Simulation summary

rev-vdW-DF2 gives Sn4SSeTe6 (space group Pm) a ΔEf of -0.11 eV per atom. PET-MAD-S 1.6 (machine-learned potential) gives Ga3AlP2As2 (space group P3m1) a ΔEf of -0.52 eV per atom. DFT (r2SCAN) predicts that La3AlO6 (lanthanum aluminum oxide) (space group Amm2) (remark: doubtful: it includes the strain energy of another functional's geometry) has a ΔEf of -3.57 eV per atom. MACE-MPA-0 (machine-learned potential) predicts that BaPS3 (space group P21/c) has a ΔEf of -1.19 eV per atom. DFT (PBE) gives TaNbAsBi (space group Imm2) a ΔEf of -0.07 eV per atom. DFT (r2SCAN) predicts that SnSiO4 (space group F-43m) has a ΔEf of -2.19 eV per atom. DFT-LDA predicts that PbOS (space group P4/nmm) has a ΔEf of -0.42 eV per atom. SevenNet-l3i5 (machine-learned potential) predicts that WCo3Si4 (space group R3) has a ΔEf of -0.46 eV per atom. DFT (PBEsol) gives La5Pb3Cl (lanthanum lead chloride) (space group P63/mcm) a ΔEf of -0.97 eV per atom. DFT (PBE) gives AlBSb2 (space group R3m) a ΔEf of 0.31 eV per atom. DFT (PBEsol) gives Li4InGe (lithium indium germanide) (space group P-6m2) a ΔEf of -0.24 eV per atom. r2SCAN+rVV10 predicts that 1T-RhTe2 (space group P-3m1) has a ΔEf of -0.44 eV per atom. LAK predicts that GeBi2Sb2Te7 (space group P3m1) (remark: doubtful: it includes the strain energy of another functional's geometry) has a ΔEf of -0.04 eV per atom. MACE-MPA-0 (machine-learned potential) gives cubic LaAlO3 a ΔEf of -3.46 eV per atom. In experiments on La2Al2O6 (R-3c), the formation enthalpy is -3588 kJ/mol, or -3.7185 eV/atom (298 K). DFT (PBE) gives Zr4Nb2N3 (space group C2/m) a ΔEf of -1.13 eV per atom. DFT (PBE) gives TiCrS3 (space group R3c) a ΔEf of -1.03 eV per atom.